Simulation summary

Crystal, Space group, Case, Functional, Remark, Result
substitutional lanthanum at the Hf site in the 180° polarization domain wall lying on (110) in Pca2_1 Hf0.5Zr0.5O2, -, "with the tetragonal pattern reversed and the polar layers in register, cations ordered in planes that alternate along c, charge -1, defect at (0.5, 0.5, 0) of the non-polar parent's cell, one defect per 74 Å² of wall, wall moving with oxygen crossing the cation plane", r²SCAN+rVV10, not checked against measurements; depends on the cell's width, intrinsic domain-wall motion barrier (no defect) for the same wall area 0.245 eV
"loss of one H atom from adsorbed CHCHCO to the Co(0001) surface, leaving CCHCO* and H*", -, -, rev-vdW-DF2, this method missed its lab check, energy barrier for the surface reaction from the adsorbed initial state 0.53 eV
the reaction SiF3CH3* → CH3* + SiF3* on Si-terminated MnP-type RhSi(011) (axes b < a < c), -, -, harmonic transition-state theory on r²SCAN+rVV10//rev-vdW-DF2, the same calculation in rev-vdW-DF2 missed its lab check on barriers, "log10 of the forward rate coefficient in s⁻¹ at 200 °C -4.2; log10 of the forward rate coefficient in s⁻¹ at 300 °C -1.5; log10 of the forward rate coefficient in s⁻¹ at 400 °C 0.5; log10(k_rev/s⁻¹) at 300 °C, per site at unit coverages -9.2; log10 of the reaction probability per gas-surface collision at 300 °C -13.8"
RP Sr3Ti2O7, -, "(001) film clamped to the lattice of SrRuO3, space group I4/mmm, the ideal Ruddlesden-Popper cell's axes a ≤ b, single domain at 0 K and fixed strain", DFT-LDA, the same calculation in r2SCAN+rVV10 missed its lab check, out-of-plane εr between E = −1 and +1 MV/cm 26.2; out-of-plane induced polarization at 1 MV/cm 2.23 μC/cm2; volumetric energy storage density (ESD) at 1 MV/cm applied across the film thickness 1.12 J/cm³
an SnS-type monolayer of GeSe, -, "at +2% biaxial strain, relaxed from a polar start", HSE06 on r²SCAN+rVV10 geometries, not checked against measurements, calculated Eg 2.2 eV
reaction Mo(CH2CHCH2)Cp(CO)2* → MoCp(CO)2* + CH2CHCH2* on Mo(111), -, -, rev-vdW-DF2, this method puts whole depositions too far uphill, ΔrE for separately adsorbed species -1.60 eV
hexagonal YNiP, P63/mmc, r²SCAN geometry, LAK, -, mean Fermi velocity vF 4.53 ×10⁵ m/s
amorphous ternary oxide containing indium and gallium in a mole ratio of 3 to 1, -, "In atom (bonded to 6 O; 3.66 Å from the defect) at interstitial H (charge -1; as H on metal; nearest metals In at 1.8 Å, In at 2.0 Å, Ga at 3.3 Å, Ga at 3.4 Å and Ga at 3.5 Å)", HSE06 on r²SCAN geometries, "such values missed their lab check, which had only other elements; a learned potential made the glass; usually not the lowest form at this charge; includes a lasting rearrangement of the glass", QCC C_Q for In-115 199 MHz
beta-trisilicon tetranitride, -, "C at the N position neighboring Al at the Si position, +1 charge state, spin-1/2, at the N site with 3 Si neighbors at an average distance of 1.73 Å, near-C1 symmetry", r²SCAN on HSE06 geometries, -, spin population summed over all Al atoms 0.06 electrons; spin population summed over all C atoms 0.58 electrons; spin population summed over all N atoms 0.31 electrons; spin population summed over all Si atoms 0.05 electrons
CH3CH(CH3)NC(CH2)NC(CH3)CH3* → CH3CH(CH2)NC(CH2)NC(CH3)CH3* + H* on Ni/Si-terminated NiSi(111), -, -, RPBE//rev-vdW-DF2, not checked against measurements; the surface itself rearranges, ΔrE for separately adsorbed species -0.76 eV
interstitial F in amorphous In2O3, -, "charge -1, as a fluoride ion, with F bonded to In at 2.17 Å, In at 2.26 Å, In at 2.55 Å", r²SCAN, a learned potential made the glass, wavenumber of the highest harmonic normal mode of the defect in a frozen host 343 1/cm; Bader partial charge on that fluorine -0.80 e
bare W(110), -, "reaction Mo(PhEt)2 → C16H19Mo* + H* (by C-H scission; Mo(PhEt)2 = bis(ethylbenzene)molybdenum) at a full inhibitor layer of pyridine (bound by pyridine → C5H4N* + ½ H2; 4.7 per nm²), 1.48 nm² cell, gas at 10 Pa", transition-state theory on r²SCAN+rVV10, "not checked against measurements; a structure isn't fully relaxed; assumes that the H is carried off; the inhibitors move aside, over an unknown barrier; with estimated vibrations", "lg(r_net / s⁻¹) per site, competing pathways excluded, T = 150 °C -14.8; lg(r_net / s⁻¹) per site, competing pathways excluded, T = 250 °C -12.5; lg(r_net / s⁻¹) per site, competing pathways excluded, T = 350 °C -11.0"
amorphous In-Ga-Zn oxide (In:Ga:Zn = 3:1:1), -, "O atom (bonded to 3 In and 1 Zn at 2.01 to 2.47 Å), defect-free, quenched sample 3", r²SCAN, such values missed their lab check; a learned potential made the glass, oxygen-17 quadrupolar coupling C_Q -1.91 MHz; asymmetry parameter η of the electric field gradient tensor 0.26
silicon dangling bond (three carbon neighbors) with added hydrogen near the interface between SiO2 and the (11-20) face of 4H-SiC, -, 0.8 Å into the 4H-SiC from interface 1, HSE, one site in one model, "integrated spin density in charge state +1 1 Bohr magnetons; Hirshfeld spin population of the most spin-polarized atom, C, charge state +1 0.24 Bohr magnetons"
otherwise clean Si0.75Ge0.25(001)-2×1, -, "reaction H* + H* → H2(g) (recombinative desorption) at neighbouring atoms of two dimers in one row (Si-H and Si-H), 2.41 nm² cell", transition-state theory on rev-vdW-DF2//r²SCAN+rVV10, r2SCAN+rVV10 missed its lab check on barriers; one random arrangement of the alloy, log10[k(400 °C)/s⁻¹] 0.5; log10[k(600 °C)/s⁻¹] 3.4; log10[k(800 °C)/s⁻¹] 5.3; log10[k(1000 °C)/s⁻¹] 6.6
polar orthorhombic (Pca21) Hf0.5Zr0.5O2 with Be on 9.38% of the cation sites and compensating vacancies on 4.69% of the O sites, -, "stress-free, one quasi-random Zr15Hf14Be3O61 cell, single domain, axis 1 the long one and 3 along the polarization as counted from fluorite", DFT-LDA, not checked against measurements, elastic stiffness constant C11 353 GPa; elastic stiffness constant C22 340 GPa; elastic stiffness constant C33 350 GPa; elastic stiffness constant C23 126 GPa; elastic stiffness constant C13 129 GPa; elastic stiffness constant C12 148 GPa